First-principles data

With GGA-PBEsol, we obtain for Ni2GeSi (space group P21) a smallest interatomic separation of 2.333 Å.

Calculations on MgMnS2 (space group Cm) with GGA-PBE (remark: not the ground state) yield a smallest interatomic separation of 2.579 Å.